Simulation summary

Formula & Space group & System & Method & Remark & Result \\
\hline
quartz (silica) & P3221 & native Si interstitial, charge +2, C1 symmetry, local vibrational mode: the 3rd highest of 3 found about its light atoms, mostly of atoms other than the defect's Si, in a phonon gap & PBEsol at r2SCAN's lattice & its lab check passed, but had no case like this; further local modes may be missing & vibrational frequency in the harmonic approximation 910 cm⁻¹ \\
Cl-covered Si(110) & - & band of the antisymmetric Si-Cl stretch of Cl bonded to Si (2 modes per cell) at the reacting site after the step SiCl2(g) + Cl* → SiCl3* (at a surface Si atom), 1.3 nm² cell & r2SCAN+rVV10 & the product may have lower forms & harmonic band position averaged over modes with intensities as weights 572 cm⁻¹ \\